Computed values

Formula  Space group  Method  Remark  Formation energy referenced to the P21/c phases of Sr2ZnWO6 and Ca2ZnWO6 [meV/atom]
Sr3CaZn2W2O12  P1  RPBE  doubtful: it includes the strain energy of another functional's geometry  6.520